{"formula": "NaCuSn2F10·2H2O(0 0 1) surface", "sg": "No. 1", "xc": "r²SCAN", "remark": "may be polar", "surface formation energy [J/m²]": 0.3}
{"formula": "Na3AgSn2(OH)2F10", "sg": "P1", "case": "(10-1) surface", "xc": "r²SCAN", "surface formation energy [J/m²]": 0.3}
{"formula": "KBiMgIrO6(0001) surface", "sg": "No. 146", "xc": "r²SCAN", "remark": "may be polar", "surface formation energy [J/m²]": 0.8}
{"formula": "K3NaAg4(NO3)4F4(1 0 0) surface", "sg": "No. 6", "xc": "r²SCAN", "surface formation energy [J/m²]": 0.2}
{"formula": "Ni4GeAs(0 1 2) surface", "sg": "No. 62", "case": "spin-unpolarized", "xc": "r²SCAN", "surface formation energy [J/m²]": 1.3}
{"formula": "Fe3Sc2GaO9(11-20) surface", "sg": "No. 165", "xc": "r2SCAN+U", "surface formation energy [J/m²]": 1.2}
{"formula": "CaTcO3(1 2 1) surface", "sg": "No. 62", "xc": "r²SCAN", "surface formation energy [J/m²]": 1.6}
{"formula": "BaIn2Ge6As2", "sg": "P-3m1", "case": "(10-12) surface", "xc": "r²SCAN", "surface formation energy [J/m²]": 0.7}
{"formula": "dhcp iron(I) hydride(10-13) surface", "xc": "r²SCAN", "surface formation energy [J/m²]": 1.1}
{"formula": "Ta4CoN2", "sg": "Cmcm", "case": "(001) surface", "xc": "r²SCAN", "surface formation energy [J/m²]": 2.5}
{"formula": "VRu3Ge2(11-20) surface", "sg": "No. 164", "xc": "r²SCAN", "surface formation energy [J/m²]": 1.6}
{"formula": "MnFeAl(1 0 2) surface", "sg": "No. 123", "xc": "r²SCAN", "surface formation energy [J/m²]": 1.9}
{"formula": "Hf2ZrNi9(0001) surface", "sg": "No. 166", "case": "spin-unpolarized", "xc": "r²SCAN", "surface formation energy [J/m²]": 2.3}
{"formula": "PrMn2GeSi(1 1 2) surface", "sg": "No. 107", "xc": "r²SCAN", "surface formation energy [J/m²]": 1.3}
{"formula": "Ti4MnInGa2(2 0 1) surface", "sg": "No. 123", "xc": "r²SCAN", "surface formation energy [J/m²]": 1.5}
{"formula": "RbBC7", "sg": "Ama2", "case": "(100) surface", "xc": "r2SCAN+rVV10", "surface formation energy [J/m²]": 0.5}
{"formula": "Zr3FeCo8Al4", "sg": "Pm-3m", "case": "(100) surface", "xc": "r²SCAN", "surface formation energy [J/m²]": 2.4}
{"formula": "BaRu2O6", "sg": "P-31m", "case": "(2-1-12) surface", "xc": "r²SCAN", "surface formation energy [J/m²]": 0.8}
{"formula": "alpha-diarsenic tritelluride(4 0 -1) surface", "sg": "No. 12", "xc": "r2SCAN+rVV10", "surface formation energy [J/m²]": 0.3}
{"formula": "BeB12N2(12-32) surface", "sg": "No. 166", "xc": "r²SCAN", "remark": "may be polar", "surface formation energy [J/m²]": 3.4}
{"formula": "Au3AsSe4", "sg": "I-42m", "case": "(211) surface", "xc": "r2SCAN+D4", "surface formation energy [J/m²]": 0.1}
{"formula": "manganous oxide (MnO)", "sg": "No. 119", "case": "(1 0 0)-oriented surface", "xc": "r2SCAN+U", "surface formation energy [J/m²]": 1.1}
{"formula": "Li2Hf2IrPtAlSn(2 2 -3) surface", "sg": "No. 9", "xc": "r²SCAN", "remark": "may be polar", "surface formation energy [J/m²]": 1.8}
{"formula": "FeCoAl3(02-21) surface", "sg": "No. 156", "xc": "r²SCAN", "surface formation energy [J/m²]": 1.8}